Computed values

bixbyite In2O3 (Ia-3, #206) / r2SCAN meta-GGA / position of the hole polaron level relative to the valence band edge: 1.11 eV / hole self-trapping energy: 0.34 eV